Relaxed structures from a DFT study of C substituting for Si at the coincidence interface of tetragonal WSi2(110) with N-terminated TiN(111)

They can include metastable forms and reference structures, such as a clean host or a free molecule. Learned potentials proposed many of the starting structures, and made any amorphous part.

A periodic cell (CN36Si51Ti27W26), relaxed in r2SCAN with the first 30 atoms held:
141
Lattice="9.0291 0 0 4.4596 7.8509 0 0.211 0.8546 23.8092" pbc="T T T"
Ti 1.488 0.871 19.346
Ti 7.527 0.857 19.289
Ti 6.018 3.502 19.304
Ti 9.008 3.496 19.255
Ti 4.458 6.132 19.273
Ti 7.488 6.1 19.286
Ti 10.525 6.139 19.298
Ti 4.536 0.872 19.383
Ti 3.003 3.52 19.427
N 1.38 2.684 20.333
N 7.472 7.735 20.333
N 4.603 2.68 20.39
N 3.004 5.223 20.354
N 8.992 5.24 20.44
N 4.514 7.879 20.362
N 10.48 7.886 20.368
N 7.53 2.649 20.507
N 6.009 5.255 20.503
W 7.517 4.397 21.996
Si 5.136 3.008 22.128
Si 9.947 2.996 22.067
Si 9.708 5.662 22.109
Si 7.502 7.181 22.072
Si 7.518 1.8 22.158
Si 5.261 5.669 22.156
W 2.986 4.462 22.406
W 5.163 8.274 22.364
W 9.798 8.267 22.392
Si 12.005 7.001 22.517
Si 2.984 1.752 22.559
Si 8.376 4.159 0.618
W 8.413 1.564 0.747
Si 6.179 2.88 0.688
W 6.138 5.472 0.748
Si 1.643 0.24 0.827
Si 6.168 0.261 0.762
W 3.922 1.567 0.818
Si 10.657 2.889 0.755
Si 3.897 4.166 0.767
W 10.639 5.479 0.822
Si 3.886 6.801 0.799
Si 8.399 6.769 0.751
Si 2.796 0.911 3.048
Si 7.308 0.916 3.013
Si 9.525 2.21 3.025
W 7.275 3.518 3.03
Si 5.027 4.832 3.016
Si 9.523 4.826 3.037
Si 7.247 6.12 3.022
Si 11.751 6.123 3.042
Si 5.027 2.211 3.053
W 2.762 3.514 3.054
W 4.989 7.444 3.054
W 9.501 7.448 3.054
Si 1.644 0.243 5.318
Si 6.156 0.24 5.306
W 3.898 1.563 5.328
W 8.412 1.558 5.317
Si 1.642 2.869 5.32
Si 6.158 2.871 5.303
Si 3.868 4.165 5.319
Si 8.384 4.164 5.312
W 6.13 5.477 5.313
W 10.645 5.472 5.323
Si 3.866 6.791 5.319
Si 8.387 6.793 5.307
Si 2.775 0.897 7.624
Si 7.279 0.899 7.58
Si 5.016 2.201 7.619
Si 9.534 2.208 7.59
W 2.75 3.515 7.633
W 7.264 3.522 7.6
Si 4.998 4.827 7.586
Si 9.519 4.825 7.629
Si 7.247 6.143 7.571
Si 11.753 6.124 7.618
W 4.981 7.44 7.58
W 9.493 7.434 7.566
W 8.4 1.523 9.813
Si 10.617 8.073 9.82
W 3.924 1.514 9.86
Si 1.663 2.755 9.93
Si 6.155 2.84 9.881
Si 3.909 4.187 9.9
Si 8.287 4.245 9.858
W 6.091 5.512 9.853
W 10.601 5.501 9.886
Si 3.862 6.812 9.86
Si 8.373 6.812 9.863
Si 6.078 8.059 9.895
C 6.058 5.382 11.842
W 9.313 3.517 11.984
W 2.883 3.555 12.089
Si 8.155 1.16 12.168
Si 10.462 6.113 12.244
Si 4.357 0.919 12.26
N 10.306 7.801 12.969
N 6.025 5.267 13.072
N 4.482 2.498 13.204
N 7.654 2.541 13.202
N 9.135 5.269 13.169
N 11.912 5.348 13.158
N 1.544 2.568 13.328
N 7.604 7.948 13.29
N 4.382 7.964 13.296
Ti 4.43 4.322 14.318
Ti 7.613 4.303 14.286
Ti 6.028 7.141 14.281
Ti 6.036 1.811 14.44
Ti 12.072 6.947 14.421
Ti 2.971 1.78 14.46
Ti 9.133 1.788 14.524
Ti 10.557 4.347 14.505
Ti 8.95 6.958 14.47
N 6.026 3.521 15.535
N 4.5 6.124 15.538
N 4.548 0.883 15.637
N 7.527 0.882 15.611
N 9.004 3.534 15.649
N 7.482 6.108 15.55
N 1.547 0.849 15.661
N 3.053 3.52 15.661
N 10.524 6.137 15.651
Ti 6.02 5.247 16.735
Ti 7.513 2.636 16.83
Ti 8.994 5.254 16.816
Ti 7.497 7.869 16.848
Ti 1.536 2.619 16.86
Ti 4.531 2.633 16.852
Ti 2.993 5.26 16.859
Ti 4.462 7.869 16.854
Ti 10.523 7.861 16.872
N 7.488 4.38 18.042
N 5.992 6.971 18.028
N 3.029 1.761 18.096
N 6.029 1.765 18.066
N 9.036 1.764 18.055
N 4.519 4.374 18.05
N 10.524 4.376 18.057
N 8.994 6.984 18.057
N 12.008 6.988 18.095

A periodic cell (CN36Si51Ti27W26), relaxed in r2SCAN with the first 30 atoms held:
141
Lattice="9.0291 0 0 4.4596 7.8509 0 0.211 0.8546 23.8092" pbc="T T T"
Ti 1.488 0.871 19.346
Ti 7.527 0.857 19.289
Ti 6.018 3.502 19.304
Ti 9.008 3.496 19.255
Ti 4.458 6.132 19.273
Ti 7.488 6.1 19.286
Ti 10.525 6.139 19.298
Ti 4.536 0.872 19.383
Ti 3.003 3.52 19.427
N 1.38 2.684 20.333
N 7.472 7.735 20.333
N 4.603 2.68 20.39
N 3.004 5.223 20.354
N 8.992 5.24 20.44
N 4.514 7.879 20.362
N 10.48 7.886 20.368
N 7.53 2.649 20.507
N 6.009 5.255 20.503
W 7.517 4.397 21.996
Si 5.136 3.008 22.128
Si 9.947 2.996 22.067
Si 9.708 5.662 22.109
Si 7.502 7.181 22.072
Si 7.518 1.8 22.158
Si 5.261 5.669 22.156
W 2.986 4.462 22.406
W 5.163 8.274 22.364
W 9.798 8.267 22.392
Si 12.005 7.001 22.517
Si 2.984 1.752 22.559
Si 8.392 4.142 0.619
Si 6.197 2.862 0.69
W 6.154 5.454 0.746
Si 1.66 0.222 0.829
Si 6.184 0.245 0.763
W 3.939 1.55 0.818
W 8.431 1.545 0.751
Si 1.644 2.872 0.758
Si 3.913 4.148 0.767
W 10.656 5.461 0.824
Si 3.902 6.783 0.8
Si 8.415 6.753 0.752
Si 2.825 0.881 3.05
Si 7.339 0.885 3.02
Si 9.553 2.178 3.031
W 7.304 3.49 3.033
Si 5.055 4.8 3.014
Si 9.553 4.795 3.039
Si 7.278 6.09 3.02
Si 11.78 6.091 3.044
Si 5.057 2.18 3.054
W 2.79 3.482 3.056
W 5.019 7.41 3.056
W 9.533 7.419 3.055
Si 1.684 0.2 5.319
Si 6.202 0.199 5.315
W 3.942 1.516 5.331
W 8.454 1.513 5.319
Si 1.678 2.821 5.33
Si 6.203 2.824 5.311
Si 3.905 4.115 5.316
Si 8.429 4.116 5.319
W 6.173 5.432 5.315
W 10.686 5.429 5.325
Si 3.909 6.747 5.322
Si 8.436 6.752 5.301
Si 7.32 6.096 7.533
Si 2.83 0.848 7.618
Si 7.349 0.843 7.617
Si 5.073 2.143 7.625
Si 9.574 2.142 7.641
W 2.784 3.45 7.632
W 7.337 3.433 7.61
Si 5.048 4.762 7.562
Si 9.574 4.763 7.642
Si 11.798 6.061 7.608
W 5.019 7.409 7.583
W 9.558 7.38 7.583
W 6.152 5.44 9.661
Si 3.921 6.694 9.822
W 3.982 1.458 9.861
Si 6.241 2.762 9.913
Si 3.966 4.079 9.854
Si 8.336 4.191 9.885
W 10.659 5.429 9.918
Si 8.412 6.732 9.859
Si 6.21 7.968 9.868
Si 10.667 8.012 9.858
W 8.514 1.383 10.002
Si 1.736 2.725 10.027
Si 5.319 4.949 11.802
C 8.802 0.637 11.864
W 9.192 3.492 12.127
W 3.038 3.648 12.133
Si 4.361 0.892 12.288
Si 10.437 6.155 12.259
N 10.256 7.8 13.007
N 4.399 7.982 12.995
N 4.483 2.469 13.223
N 7.613 2.741 13.23
N 9.113 5.286 13.177
N 11.839 5.432 13.215
N 1.538 2.601 13.263
N 5.971 5.285 13.33
N 7.571 7.957 13.3
Ti 6.186 1.928 14.282
Ti 7.529 4.449 14.293
Ti 6.089 7.063 14.319
Ti 9.08 1.84 14.407
Ti 4.435 4.366 14.359
Ti 11.994 6.988 14.435
Ti 2.935 1.809 14.454
Ti 10.555 4.371 14.495
Ti 8.93 7 14.491
N 1.504 0.88 15.63
N 7.52 0.917 15.553
N 6.013 3.522 15.57
N 9.007 3.539 15.644
N 7.461 6.144 15.601
N 4.46 6.161 15.563
N 4.517 0.895 15.651
N 3.031 3.529 15.668
N 10.513 6.166 15.653
Ti 7.512 2.624 16.821
Ti 5.994 5.274 16.771
Ti 8.976 5.294 16.82
Ti 4.447 7.915 16.823
Ti 1.535 2.633 16.865
Ti 4.489 2.626 16.864
Ti 2.966 5.256 16.851
Ti 7.457 7.864 16.859
Ti 10.506 7.901 16.859
N 7.484 4.391 18.041
N 5.969 6.986 18.034
N 3.016 1.773 18.101
N 6.024 1.779 18.062
N 9.021 1.768 18.052
N 4.506 4.377 18.055
N 10.51 4.388 18.06
N 8.987 6.997 18.057
N 12.003 7.005 18.08

A periodic cell (CN36Si51Ti27W26), relaxed in r2SCAN with the first 30 atoms held:
141
Lattice="9.0291 0 0 4.4596 7.8509 0 0.211 0.8546 23.8092" pbc="T T T"
Ti 1.488 0.871 19.346
Ti 7.527 0.857 19.289
Ti 6.018 3.502 19.304
Ti 9.008 3.496 19.255
Ti 4.458 6.132 19.273
Ti 7.488 6.1 19.286
Ti 10.525 6.139 19.298
Ti 4.536 0.872 19.383
Ti 3.003 3.52 19.427
N 1.38 2.684 20.333
N 7.472 7.735 20.333
N 4.603 2.68 20.39
N 3.004 5.223 20.354
N 8.992 5.24 20.44
N 4.514 7.879 20.362
N 10.48 7.886 20.368
N 7.53 2.649 20.507
N 6.009 5.255 20.503
W 7.517 4.397 21.996
Si 5.136 3.008 22.128
Si 9.947 2.996 22.067
Si 9.708 5.662 22.109
Si 7.502 7.181 22.072
Si 7.518 1.8 22.158
Si 5.261 5.669 22.156
W 2.986 4.462 22.406
W 5.163 8.274 22.364
W 9.798 8.267 22.392
Si 12.005 7.001 22.517
Si 2.984 1.752 22.559
Si 8.39 4.147 0.614
W 8.429 1.552 0.737
Si 1.641 2.877 0.75
Si 6.193 2.868 0.676
W 6.152 5.461 0.735
Si 8.411 6.758 0.743
Si 1.658 0.228 0.822
Si 6.183 0.251 0.755
W 3.937 1.555 0.809
Si 3.912 4.154 0.76
W 10.652 5.467 0.813
Si 3.9 6.788 0.794
Si 2.821 0.891 3.039
Si 7.334 0.894 3.004
Si 5.055 2.191 3.041
Si 9.553 2.188 3.015
W 2.787 3.494 3.038
W 7.3 3.496 3.009
Si 5.052 4.809 3.002
Si 9.548 4.803 3.022
Si 7.275 6.099 3.006
Si 11.777 6.101 3.028
W 5.015 7.421 3.037
W 9.53 7.427 3.036
Si 1.682 0.211 5.302
Si 6.197 0.21 5.283
W 3.932 1.53 5.303
W 8.459 1.51 5.288
Si 1.674 2.833 5.315
Si 6.2 2.833 5.309
Si 3.906 4.13 5.295
Si 8.424 4.126 5.281
W 10.677 5.435 5.303
W 6.164 5.452 5.278
Si 3.904 6.756 5.304
Si 8.425 6.762 5.283
W 7.296 3.441 7.497
Si 7.328 6.071 7.512
W 9.548 7.39 7.541
Si 2.821 0.86 7.597
Si 7.332 0.85 7.563
Si 5.074 2.164 7.604
Si 9.559 2.183 7.612
W 2.785 3.479 7.615
Si 5.069 4.773 7.555
Si 9.543 4.772 7.598
Si 11.794 6.082 7.583
W 5.028 7.388 7.555
W 6.275 5.43 9.697
Si 8.376 6.817 9.735
W 8.486 1.413 9.811
W 3.987 1.496 9.837
Si 6.356 2.845 9.848
Si 3.959 4.127 9.832
Si 3.959 6.746 9.819
Si 10.667 8.043 9.818
Si 1.712 2.701 9.92
W 10.608 5.425 9.891
Si 6.158 8 9.872
C 8.375 5.034 10.421
W 9.28 3.728 11.687
Si 5.33 4.863 11.789
W 2.989 3.61 12.098
Si 8.173 1.22 12.164
Si 4.351 0.891 12.254
Si 10.49 6.135 12.291
N 10.274 7.801 12.979
N 4.475 2.451 13.226
N 7.629 2.579 13.171
N 9.159 5.279 13.22
N 11.869 5.408 13.216
N 1.501 2.659 13.308
N 5.97 5.245 13.317
N 7.572 7.949 13.281
N 13.394 7.991 13.3
Ti 6.004 7.087 14.245
Ti 7.532 4.341 14.274
Ti 2.937 1.793 14.428
Ti 6.009 1.822 14.434
Ti 4.431 4.348 14.363
Ti 9.136 1.838 14.51
Ti 10.532 4.368 14.501
Ti 8.924 6.972 14.487
Ti 12.071 6.992 14.463
N 1.531 0.866 15.641
N 4.526 0.889 15.645
N 7.509 0.905 15.616
N 6.009 3.508 15.572
N 8.987 3.55 15.649
N 4.475 6.144 15.58
N 7.463 6.12 15.571
N 3.023 3.518 15.66
N 10.505 6.153 15.663
Ti 7.517 2.634 16.833
Ti 6.009 5.257 16.753
Ti 8.982 5.255 16.818
Ti 7.472 7.883 16.841
Ti 1.523 2.641 16.863
Ti 4.503 2.633 16.859
Ti 2.972 5.266 16.881
Ti 4.451 7.895 16.859
Ti 10.508 7.869 16.879
N 7.48 4.384 18.046
N 5.984 6.979 18.033
N 3.023 1.763 18.1
N 6.024 1.774 18.067
N 9.026 1.768 18.061
N 4.506 4.375 18.059
N 10.515 4.385 18.068
N 8.981 6.991 18.055
N 12.004 6.996 18.098

A periodic cell (CN36Si51Ti27W26), relaxed in r2SCAN with the first 30 atoms held:
141
Lattice="9.0291 0 0 4.4596 7.8509 0 0.211 0.8546 23.8092" pbc="T T T"
Ti 1.488 0.871 19.346
Ti 7.527 0.857 19.289
Ti 6.018 3.502 19.304
Ti 9.008 3.496 19.255
Ti 4.458 6.132 19.273
Ti 7.488 6.1 19.286
Ti 10.525 6.139 19.298
Ti 4.536 0.872 19.383
Ti 3.003 3.52 19.427
N 1.38 2.684 20.333
N 7.472 7.735 20.333
N 4.603 2.68 20.39
N 3.004 5.223 20.354
N 8.992 5.24 20.44
N 4.514 7.879 20.362
N 10.48 7.886 20.368
N 7.53 2.649 20.507
N 6.009 5.255 20.503
W 7.517 4.397 21.996
Si 5.136 3.008 22.128
Si 9.947 2.996 22.067
Si 9.708 5.662 22.109
Si 7.502 7.181 22.072
Si 7.518 1.8 22.158
Si 5.261 5.669 22.156
W 2.986 4.462 22.406
W 5.163 8.274 22.364
W 9.798 8.267 22.392
Si 12.005 7.001 22.517
Si 2.984 1.752 22.559
Si 8.369 4.183 0.614
W 8.405 1.589 0.732
Si 6.17 2.905 0.68
Si 10.646 2.912 0.749
W 6.13 5.5 0.735
Si 8.39 6.793 0.748
Si 1.636 0.268 0.823
Si 6.163 0.288 0.755
W 3.916 1.592 0.808
Si 3.891 4.191 0.76
W 10.63 5.502 0.812
Si 3.876 6.827 0.795
Si 2.781 0.957 3.044
Si 7.292 0.96 3.007
Si 5.015 2.258 3.044
Si 9.51 2.255 3.015
W 2.745 3.557 3.031
W 7.261 3.564 3.007
Si 5.009 4.875 3.003
Si 9.505 4.871 3.028
Si 7.237 6.168 3.008
Si 11.738 6.171 3.031
W 4.975 7.488 3.035
W 9.489 7.495 3.033
Si 1.629 0.312 5.305
Si 6.14 0.313 5.306
W 3.884 1.63 5.303
W 8.39 1.618 5.282
Si 1.612 2.93 5.296
Si 6.133 2.93 5.296
Si 3.847 4.228 5.3
Si 8.364 4.229 5.313
W 6.107 5.547 5.268
W 10.62 5.54 5.282
Si 3.841 6.854 5.303
Si 8.37 6.862 5.289
W 7.272 3.598 7.512
Si 4.984 4.871 7.51
Si 7.233 6.234 7.518
W 4.936 7.557 7.521
Si 2.763 0.996 7.618
Si 7.247 1.015 7.612
Si 9.51 2.296 7.583
W 2.71 3.605 7.573
Si 9.474 4.901 7.609
Si 11.712 6.225 7.588
W 9.47 7.514 7.552
Si 5.023 2.295 7.689
W 6.013 5.655 9.596
Si 3.76 4.462 9.693
Si 6.148 0.373 9.829
W 8.45 1.569 9.826
Si 3.841 6.919 9.844
Si 8.294 6.899 9.809
Si 6.077 8.146 9.848
W 3.911 1.617 9.881
Si 1.652 2.853 9.93
Si 8.118 4.287 9.851
W 10.513 5.56 9.884
C 4.888 3.657 10.879
Si 6.302 4.562 11.692
W 9.192 3.486 11.984
W 2.973 3.567 12.057
Si 8.156 1.086 12.159
Si 4.357 0.891 12.271
Si 10.451 6.105 12.263
N 10.297 7.776 13.004
N 7.637 2.441 13.226
N 2.88 5.335 13.169
N 9.169 5.265 13.235
N 4.458 2.433 13.266
N 1.573 2.606 13.272
N 6.041 5.154 13.287
N 4.404 7.915 13.297
N 7.594 7.909 13.294
Ti 7.605 4.289 14.235
Ti 6.035 7.013 14.208
Ti 4.474 4.313 14.324
Ti 12.081 6.92 14.438
Ti 2.975 1.739 14.491
Ti 6.044 1.764 14.461
Ti 9.159 1.786 14.499
Ti 10.56 4.328 14.513
Ti 8.955 6.934 14.49
N 1.543 0.817 15.644
N 4.546 0.86 15.65
N 7.538 0.856 15.621
N 6.035 3.471 15.573
N 4.506 6.099 15.558
N 7.488 6.081 15.573
N 3.055 3.494 15.662
N 9.012 3.506 15.654
N 10.534 6.116 15.66
Ti 7.539 2.609 16.836
Ti 6.024 5.223 16.751
Ti 9.01 5.222 16.821
Ti 1.545 2.61 16.876
Ti 4.512 2.601 16.871
Ti 2.998 5.237 16.867
Ti 10.515 7.843 16.879
Ti 4.475 7.86 16.851
Ti 7.496 7.859 16.863
N 7.492 4.368 18.046
N 5.992 6.956 18.032
N 3.029 1.746 18.11
N 6.036 1.758 18.068
N 9.038 1.751 18.06
N 4.52 4.363 18.057
N 10.528 4.365 18.067
N 8.995 6.97 18.06
N 12.014 6.98 18.094

A periodic cell (CN36Si51Ti27W26), relaxed in r2SCAN with the first 30 atoms held:
141
Lattice="9.0291 0 0 4.4596 7.8509 0 0.211 0.8546 23.8092" pbc="T T T"
Ti 1.488 0.871 19.346
Ti 7.527 0.857 19.289
Ti 6.018 3.502 19.304
Ti 9.008 3.496 19.255
Ti 4.458 6.132 19.273
Ti 7.488 6.1 19.286
Ti 10.525 6.139 19.298
Ti 4.536 0.872 19.383
Ti 3.003 3.52 19.427
N 1.38 2.684 20.333
N 7.472 7.735 20.333
N 4.603 2.68 20.39
N 3.004 5.223 20.354
N 8.992 5.24 20.44
N 4.514 7.879 20.362
N 10.48 7.886 20.368
N 7.53 2.649 20.507
N 6.009 5.255 20.503
W 7.517 4.397 21.996
Si 5.136 3.008 22.128
Si 9.947 2.996 22.067
Si 9.708 5.662 22.109
Si 7.502 7.181 22.072
Si 7.518 1.8 22.158
Si 5.261 5.669 22.156
W 2.986 4.462 22.406
W 5.163 8.274 22.364
W 9.798 8.267 22.392
Si 12.005 7.001 22.517
Si 2.984 1.752 22.559
Si 8.391 4.158 0.615
W 8.429 1.563 0.744
Si 6.195 2.879 0.681
W 6.153 5.472 0.744
Si 8.413 6.768 0.749
Si 1.658 0.238 0.824
Si 6.183 0.261 0.756
W 3.938 1.565 0.813
Si 1.644 2.889 0.755
Si 3.912 4.165 0.761
W 10.654 5.479 0.821
Si 3.9 6.8 0.796
Si 2.824 0.911 3.041
Si 7.336 0.915 3.007
Si 5.055 2.212 3.045
Si 9.554 2.208 3.019
W 2.79 3.513 3.049
W 7.302 3.519 3.023
Si 5.053 4.83 3.012
Si 9.553 4.824 3.031
Si 7.274 6.119 3.014
Si 11.78 6.12 3.036
W 5.018 7.44 3.048
W 9.53 7.448 3.052
Si 1.686 0.241 5.305
Si 6.2 0.239 5.295
W 3.933 1.573 5.325
W 8.454 1.555 5.296
Si 1.679 2.863 5.305
Si 6.196 2.868 5.296
Si 3.909 4.162 5.329
Si 8.427 4.162 5.298
W 6.165 5.472 5.309
W 10.694 5.458 5.321
Si 3.905 6.786 5.312
Si 8.431 6.793 5.29
Si 7.319 6.142 7.514
W 9.547 7.431 7.546
W 5.021 7.472 7.547
Si 2.828 0.885 7.606
Si 7.323 0.884 7.566
Si 5.078 2.198 7.614
Si 9.58 2.198 7.586
W 7.347 3.482 7.558
Si 5.061 4.828 7.628
Si 9.576 4.823 7.609
Si 11.811 6.123 7.621
W 2.808 3.508 7.74
W 6.236 5.513 9.67
W 3.971 1.514 9.842
W 8.399 1.487 9.817
Si 6.185 2.886 9.838
Si 8.374 4.228 9.8
Si 3.95 6.736 9.836
Si 10.649 8.052 9.827
C 3.116 3.661 9.878
W 10.667 5.485 9.88
Si 8.403 6.78 9.851
Si 6.14 7.988 9.86
Si 1.548 2.554 10.041
Si 5.242 4.922 11.726
W 3.015 3.584 11.919
W 9.248 3.503 12.049
Si 8.069 1.123 12.172
Si 4.353 0.909 12.26
Si 10.47 6.094 12.255
N 10.306 7.797 12.962
N 4.462 2.478 13.22
N 7.606 2.534 13.189
N 9.113 5.278 13.172
N 11.838 5.348 13.246
N 1.548 2.636 13.275
N 5.949 5.234 13.268
N 7.581 7.945 13.271
N 13.38 7.956 13.292
Ti 7.521 4.351 14.228
Ti 6.021 7.062 14.229
Ti 2.92 1.802 14.428
Ti 4.438 4.339 14.359
Ti 6.029 1.808 14.451
Ti 9.102 1.78 14.532
Ti 10.518 4.357 14.523
Ti 8.93 6.957 14.471
Ti 12.06 6.966 14.461
N 1.528 0.843 15.641
N 4.526 0.884 15.632
N 7.508 0.884 15.624
N 6.002 3.508 15.567
N 8.978 3.533 15.639
N 4.472 6.125 15.571
N 7.456 6.109 15.553
N 3.023 3.51 15.664
N 10.497 6.14 15.663
Ti 7.505 2.638 16.828
Ti 5.999 5.252 16.755
Ti 8.959 5.253 16.82
Ti 4.453 7.878 16.848
Ti 7.478 7.875 16.838
Ti 1.527 2.627 16.864
Ti 4.489 2.619 16.859
Ti 2.956 5.241 16.861
Ti 10.505 7.863 16.877
N 5.982 6.973 18.031
N 3.014 1.761 18.101
N 6.017 1.767 18.065
N 9.02 1.761 18.057
N 4.504 4.373 18.055
N 7.477 4.38 18.051
N 10.505 4.377 18.064
N 8.981 6.986 18.054
N 12.005 6.988 18.094

A periodic cell (CN36Si51Ti27W26), relaxed in r2SCAN with the first 30 atoms held:
141
Lattice="9.0291 0 0 4.4596 7.8509 0 0.211 0.8546 23.8092" pbc="T T T"
Ti 1.488 0.871 19.346
Ti 7.527 0.857 19.289
Ti 6.018 3.502 19.304
Ti 9.008 3.496 19.255
Ti 4.458 6.132 19.273
Ti 7.488 6.1 19.286
Ti 10.525 6.139 19.298
Ti 4.536 0.872 19.383
Ti 3.003 3.52 19.427
N 1.38 2.684 20.333
N 7.472 7.735 20.333
N 4.603 2.68 20.39
N 3.004 5.223 20.354
N 8.992 5.24 20.44
N 4.514 7.879 20.362
N 10.48 7.886 20.368
N 7.53 2.649 20.507
N 6.009 5.255 20.503
W 7.517 4.397 21.996
Si 5.136 3.008 22.128
Si 9.947 2.996 22.067
Si 9.708 5.662 22.109
Si 7.502 7.181 22.072
Si 7.518 1.8 22.158
Si 5.261 5.669 22.156
W 2.986 4.462 22.406
W 5.163 8.274 22.364
W 9.798 8.267 22.392
Si 12.005 7.001 22.517
Si 2.984 1.752 22.559
Si 8.379 4.17 0.61
W 8.417 1.575 0.735
Si 6.183 2.892 0.675
Si 10.659 2.899 0.748
W 6.142 5.485 0.735
Si 8.402 6.78 0.744
Si 1.646 0.253 0.821
Si 6.173 0.274 0.752
W 3.927 1.579 0.808
Si 3.902 4.177 0.758
W 10.641 5.489 0.812
Si 3.889 6.813 0.792
Si 2.803 0.933 3.037
Si 7.315 0.938 2.999
Si 5.035 2.233 3.042
Si 9.533 2.231 3.013
W 2.769 3.534 3.035
W 7.282 3.54 3.01
Si 9.526 4.845 3.018
Si 5.033 4.854 2.997
Si 7.256 6.144 3.006
Si 11.757 6.145 3.023
W 4.998 7.465 3.04
W 9.509 7.471 3.034
Si 1.663 0.28 5.31
Si 6.166 0.275 5.282
W 3.912 1.592 5.309
W 8.42 1.592 5.294
Si 1.648 2.893 5.302
Si 6.171 2.903 5.286
Si 3.878 4.194 5.285
Si 8.396 4.195 5.291
W 6.143 5.507 5.285
W 10.645 5.502 5.279
Si 3.872 6.82 5.292
Si 8.397 6.829 5.286
Si 5.011 4.858 7.525
Si 11.74 6.15 7.519
Si 7.276 6.216 7.52
W 4.972 7.502 7.526
W 9.521 7.466 7.544
Si 7.292 0.938 7.56
Si 5.036 2.245 7.582
Si 9.57 2.246 7.585
W 2.757 3.564 7.566
W 7.291 3.553 7.589
Si 9.519 4.85 7.615
Si 2.793 0.946 7.693
W 6.022 5.685 9.642
Si 12.692 6.716 9.709
W 8.518 1.412 9.783
Si 6.189 2.883 9.842
Si 3.896 4.2 9.805
Si 8.328 6.9 9.847
C 5.283 7.651 9.844
Si 10.622 8.098 9.826
W 4.048 1.612 9.865
Si 1.739 2.688 9.928
Si 8.232 4.346 9.902
W 10.585 5.488 9.879
Si 5.364 4.849 11.771
W 9.372 3.512 11.956
W 3.053 3.568 12.098
Si 8.207 1.184 12.168
Si 4.362 0.859 12.263
Si 10.447 6.091 12.259
N 10.279 7.762 12.988
N 7.647 2.535 13.187
N 9.134 5.232 13.184
N 11.868 5.369 13.212
N 4.49 2.417 13.252
N 1.56 2.578 13.304
N 6.004 5.199 13.309
N 4.385 7.946 13.292
N 7.584 7.915 13.29
Ti 7.554 4.304 14.236
Ti 6.033 7.056 14.234
Ti 4.449 4.318 14.362
Ti 12.071 6.95 14.442
Ti 2.948 1.768 14.454
Ti 6.02 1.783 14.451
Ti 9.127 1.778 14.542
Ti 10.551 4.331 14.512
Ti 8.946 6.937 14.49
N 4.539 0.86 15.648
N 7.523 0.871 15.619
N 6.023 3.484 15.575
N 8.997 3.523 15.644
N 4.482 6.116 15.571
N 7.473 6.092 15.569
N 1.544 0.828 15.653
N 3.043 3.497 15.675
N 10.515 6.122 15.66
Ti 7.525 2.616 16.837
Ti 6.016 5.237 16.759
Ti 8.983 5.233 16.821
Ti 1.536 2.616 16.875
Ti 4.51 2.608 16.866
Ti 2.971 5.24 16.866
Ti 4.46 7.867 16.858
Ti 7.488 7.862 16.854
Ti 10.521 7.851 16.877
N 7.484 4.373 18.049
N 5.99 6.963 18.033
N 3.024 1.751 18.106
N 6.027 1.76 18.069
N 9.03 1.755 18.063
N 4.51 4.365 18.057
N 10.518 4.37 18.067
N 8.989 6.976 18.056
N 12.009 6.981 18.098
